Simulation summary

Task: estimate the DFT (r2SCAN) result for the (001) face of In2WO6 [P4_2/mnm, No. 136] (t_film = 4.8 Å).
Answer: γ_surf 1.61 J m⁻²

Q: What does DFT (LDA) give for the (100) surface of RhCuAl4 [I422] (12.0 Å film) (remark: doubtful: it includes the strain energy of another functional's geometry)?
A: The γ_surf is 1.78 J m⁻².

Task: estimate the DFT (PBEsol) result for CoCuSi4 [R-3m].
Answer: cell volume per atom 13.4 Å3/atom

Task: estimate the DFT (LDA) result for Sn_Si (10-fold site) in CoNiSi4 [R-3m, No. 166] (1 out of 16).
Answer: length of lattice vector a 3.793 Å, unit cell dimension c 18.61 Å, average distance from the dopant site to its 10 nearest neighbors 2.597 Å and relative change in volume per atom 3.383 %

Task: estimate the PBE+D3 result for a thin (10-10)-oriented layer of AuAgSn2 (with a thickness of about 7 Å).
Answer: density of electronic states g(E) within roughly 0.2 eV on either side of the Fermi level 0.554 states/eV per atom

Q: What does DFT (PBEsol) give for the (001) surface of Li9Bi2Sb [Immm] (14.0 Å film)?
A: The conduction band minimum below the vacuum level is 3.10 eV.

Q: What does DFT (PBE) give for Ti3Co2NiGeSi2 [Pm]?
A: The cell volume per atom is 13.3 Å3/atom.

Q: What does DFT (PBEsol) give for Na3AgIn2 [Fd-3m]?
A: The enthalpy of formation is -0.14 eV/atom.

Task: estimate the DFT (PBEsol) result for ordered NbAs0.5P0.5 [Imm2, No. 44].
Answer: min. optical phonon freq. at Γ (imag. as negative) 159.8 cm^-1

Q: What does DFT (PBE) give for ilmenite-type MnSnO3?
A: The highest spin moment of any atom is 4.435 μ_B.

Q: What does PBE+D3(BJ) give for a neutral Al vacancy in InAlPAs [R3m] (28-atom cell, from the pure elements) (remark: doubtful: it includes the strain energy of another functional's geometry)?
A: The defect formation enthalpy ΔHf is 4.04 eV.

Task: estimate the DFT (PBEsol) result for SrY2B2O7 [R32, No. 155].
Answer: conduction-band effective mass 0.57 m_0

Measurements on bulk ZnSe0.5Te0.5 (alloy, F-43m) find a band gap of 2.3 eV.
Q: What does HSE06@PBE give for the (11-20) face of ordered ZnSe0.5Te0.5 [P3m1, No. 156] (t_film = 8.4 Å)?
A: The calculated bandgap energy is 2.73 eV.

Task: estimate the DFT (LDA) result for the (0001) face of Te-I (t_film = 13.9 Å).
Answer: γ_surf 0.71 J m⁻²

Q: What does DFT (PBE) give for scheelite-type HfGeO4 (remark: doubtful: it includes the strain energy of another functional's geometry)?
A: The enthalpy of formation is -2.53 eV/atom.

Task: estimate the PET-OMAD-S (machine-learned potential) result for TiTa2Al9 [C2/m, No. 12].
Answer: shear modulus (VRH average) 85.89 GPa, E_Hill 206.5 GPa, highest Γ-point phonon frequency of the simulation cell 345.3 cm^-1, VRH Poisson's ratio 0.202, isotropic aggregate VP 6.297 km/s and aggregate shear-wave velocity VS 3.848 km/s

Q: What does SevenNet-0 (machine-learned potential) give for Sc9B3In2Sn [P-3m1, No. 164]?
A: The aggregate shear-wave velocity VS is 1.911 km/s and the ΘD (elastic) is 234.9 K.

Task: estimate the DFT (LDA) result for the (10-10) face of Co2AlPb2 [P-3m1, No. 164] (t_film = 10.4 Å).
Answer: work function φ 4.15 eV

Q: What does DFT (PBEsol) give for the (001) surface of eta-AuSn4 [Ccce] (13.3 Å film)?
A: The calculated bandgap energy is 0.00 eV.

Task: estimate the PET-OMat-S (machine-learned potential) result for In substituting for Cd in Cd2HgF6 [P-3m1] (1 in 8).
Answer: substitutional energy -0.94 eV

Q: What does SCAN give for V_S^{×} (next to 4 Pb and 2 Sn) in Pb5SnS4Se2 [P-1, No. 2] (24-atom simulation cell, with respect to the elemental phases) (remark: doubtful: it includes the strain energy of another functional's geometry)?
A: The defect formation enthalpy ΔHf is 2.04 eV.

Q: What does DFT (PBE) give for the (100) face of Li3AgCl3Br [I4mm, No. 107] (t_film = 12.9 Å)?
A: The valence band maximum below the vacuum level is 5.79 eV.

Q: What does HSEsol give for the (11-20) face of ordered Si0.5Ge0.25Sn0.25 [P3m1, No. 156] (H-terminated 4.1 Å slab)?
A: The conduction band minimum below the vacuum level is 2.43 eV.

Task: estimate the PET-OMat-S (machine-learned potential) result for the (11-20) surface of KTiPBr [R3m] (5.7 Å film) (remark: doubtful: the cells may differ in a second way, such as a distortion that only some of them made, so their differences needn't come from the stated change).
Answer: γ_surf 0.17 J m⁻²